| formula | symmetry | system | functional | largest displacement of a host atom [Å] |
|---|---|---|---|---|
| Sr2Au2Al | Fdd2 | neutral O interstitial, 30-atom cell | r2SCAN meta-GGA | 0.314 |
| B2 barium monotelluride | - | neutral Te self-interstitial (Te_i), 32-atom cell | r2SCAN meta-GGA | 0.800 |
| Ac1 I6 K1 Na2 | R3 | neutral I self-interstitial (I_i), 30-atom cell | r2SCAN meta-GGA | 0.559 |
| O7 Si2 V1 Zr1 | C2 | neutral Cu in an interstitial position (Cu_i), 33-atom cell | DFT (PBEsol) | 1.066 |
| Ga1 Sn2 Ti6 | P31m | neutral C in an interstitial position (C_i), 27-atom cell | r2SCAN meta-GGA | 0.676 |
| As1 Mg1 Ru1 | Pnma | neutral As self-interstitial (As_i), 24-atom cell | r2SCAN meta-GGA | 1.199 |
| Ag2Zn3Al2 | C2/m | neutral B interstitial, 28-atom cell | r2SCAN meta-GGA | 0.278 |
| Cd3Zn2S2Te3 | Imm2 | neutral Cd interstitial, 30-atom cell | r2SCAN meta-GGA | 2.065 |
| Co1 Ni1 Si4 | Pmmn | neutral C in an interstitial position (C_i), 24-atom cell | DFT (PBEsol) | 0.274 |
| Cd1 Cl6 Cr1 Tl1 | P312 | neutral Cl self-interstitial (Cl_i), 27-atom cell | r2SCAN meta-GGA | 2.377 |
| Mo1 N3 W2 | P-6m2 | neutral N self-interstitial (N_i), 24-atom cell | DFT (PBEsol) | 0.476 |
| ordered Hg0.75Zn0.25S | P-43m | neutral Zn self-interstitial (Zn_i), 32-atom cell | r2SCAN meta-GGA | 2.944 |